Na2CuF4 (P2_1/c, No. 14); r²SCAN+U; shear modulus 28 GPa; elastic modulus (E) 71 GPa
K2Zn(SO4)2·6H2O (P21/c); r²SCAN+U+rVV10; shear modulus 12 GPa; elastic modulus (E) 32 GPa